Simulation summary

ZrZnNiO₄ (C2)
functional: r2SCAN meta-GGA
magnetic moment: 0.1 μB/atom

Ta₂VC₃ (P3̄m1)
functional: rev-vdW-DF2
remark: doubtful: it includes the strain energy of another functional's geometry
enthalpy of formation: -0.6 eV per atom

ordered HfGeSe₀.₅S₀.₅ (P4mm)
functional: DFT (PBEsol)
remark: doubtful: it includes the strain energy of another functional's geometry
enthalpy of formation: -1.1 eV per atom

ordered Sn₀.₂₅Ge₁.₇₅Pb (Cm)
functional: r2SCAN meta-GGA
remark: doubtful: it includes the strain energy of another functional's geometry
enthalpy of formation: 0.2 eV per atom